Calculated properties

| Compound | Symmetry | Method | Result |
|---|---|---|---|
| Rb2NaVOF5 | I4mm | r2SCAN+U | formation energy per atom -3.1 eV per atom |
| YNi4Cd | No. 216 | r²SCAN | real dielectric function ε_1(633 nm) -12; Im(ε) at 633 nm 18 |